First-principles data

formula & symmetry & system & method & remark & result \\
\hline
gas-phase dissociation c-C4F6⁻ → C4F5 (SMILES F[C]1C(F)=C(F)C1(F)F) + F⁻ & - & parent molecule: hexafluorocyclobutene & ωB97M-V//ωB97X-D3(BJ) & not checked against measurements & dissociation energy at 0 K 2.28 eV \\
(101) face of alpha-cristobalite SiO2 carrying 4.9 hydroxyls per square nanometre as single silanols & - & C atom (in C4H12NOSi; bonded to 3 H and N; one of 2 alike) of the adsorbed product of the step O-SiMe2(NMe2)* + N2O → O-SiMe(NMe2)(OMe)* + N2 (earlier: SiMe2(NMe2)2 binds at O-H and loses NMe2 as HNMe2), adsorbed at a surface density of 0.61 × 10¹⁴ per cm² & PBEsol ΔSCF on r²SCAN+rVV10 geometries & not checked against measurements; the product may have lower forms & core-level C 1s binding-energy shift (relative to C bonded to 3 H and N in gaseous SiMe2(NMe2)2) 0.34 eV \\
gas-phase dissociation TeH(SMe) → TeH + SMe & - & - & B2GP-PLYP-D3(BJ)//ωB97X-D3(BJ) & not checked against measurements & bond dissociation energy at 0 K 2.02 eV \\
cubic copper & Fm-3m, No. 225 & substitutional W & DFT-r2SCAN & - & relaxation volume (216-site supercell) 5.9 Å³; distance from the defect atom to the nearest Cu atom 2.57 Å; Bader charge of the W defect atom 0.57 e \\
amorphous HfO2 film surface with an areal OH density of 6.7/nm² & - & reaction O-H* + Ru(tmm)(CO)3 → O-Ru(CO)3(tmm·H)* (Ru(tmm)(CO)3 = tricarbonyl(trimethylenemethane)ruthenium) at a full inhibitor layer of aniline (bound by aniline + OH* → C6H6N* + H2O; 4.2 per nm²), less one molecule per cell,, supercell area 1.19 nm², p_gas = 10 Pa & transition-state theory on optB88-vdW//r²SCAN+rVV10 & not checked against measurements; one patch of a glass that a learned potential made; with estimated vibrations & log10 of the rate constant of the reaction from the adsorbed state in s⁻¹ (250 °C) -16.8 \\
decomposition of surface-bound C2H4 to surface-bound CH2CH and H on Rh(111) with 4.0 coadsorbed C atoms per nm² & - & surface cell area 1.01 nm² & RPBE//rev-vdW-DF2 & - & activation barrier from the adsorbed reactant 0.81 eV; reverse activation barrier from the separately adsorbed products 0.43 eV; energy of the transition state less that on the clean surface, both relative to the gas 0.33 eV \\
free-standing (100) slab of polar orthorhombic (Pca21) ZrO2 with 6 cation layers & - & polarization axis c, +1.5% applied biaxial strain, adsorbate-free & r²SCAN+rVV10 & not checked against measurements; it may have no barrier to the lower form; only metastable & mean bond length in cation layer 1 (counted from the surface, mean of both faces) 2.067 Å; mean bond length in cation layer 2 (counted from the surface, mean of both faces) 2.128 Å; mean bond length in cation layer 3 (counted from the surface, mean of both faces) 2.145 Å \\
reaction IrCp(CO)2(g) + 5 HCOOH(g) → Ir(s) + 12 CO(g) + 15/2 H2(g) & - & - & CCSD(T) with measured sublimation enthalpies & - & reaction enthalpy at 298 K 7.46 eV \\
reaction MoCp(CO)2(NO)* → MoCp(CO)2* + NO* on Mo(321) & - & - & rev-vdW-DF2 & this method puts whole depositions too far uphill & reaction energy (each species adsorbed separately) -0.19 eV \\
reaction SiC* → C* + Si* on Si-terminated tetragonal MoSi2(112) & - & - & harmonic transition-state theory on RPBE//rev-vdW-DF2 & the surface itself rearranges & log10 of the forward rate constant in s⁻¹ (200 °C) 1.2; log10 of the forward rate constant in s⁻¹ (300 °C) 3.2; log10 of the forward rate constant in s⁻¹ (400 °C) 4.7; log10 of the backward rate constant in s⁻¹ (300 °C, per site at unit coverages) 9.2 \\
clean (0001) surface of ruthenium & - & pentakis(dimethylamido)tantalum adsorbed on a full inhibitor layer of aniline (bound by aniline → C6H6N* + ½ H2; 1.9 per nm²), 1.57 nm² supercell & transition-state theory on rev-vdW-DF2//r²SCAN+rVV10 & not checked against measurements; with estimated vibrations & Arrhenius activation energy of molecular desorption (250 °C) 0.80 eV; log10 of the rate constant of molecular desorption in s⁻¹ (150 °C) 10.1; log10 of the rate constant of molecular desorption in s⁻¹ (250 °C) 11.9 \\
surface reaction CHCHCHCHC_ads → CHCHCHC_ads + CH_ads at the Al/Ni-terminated (110) surface of NiAl & - & - & optB88-vdW//rev-vdW-DF2 & the same calculation in rev-vdW-DF2 missed its lab check & activation barrier from the adsorbed reactant 1.56 eV \\